First-principles data

Calculations on Sb on the Si site (site 2 of 2) in ordered Ti5Ge1.5Si1.5 (Amm2) (site fraction 1/6) with r2SCAN yield a ΔE_sub of 0.8 eV.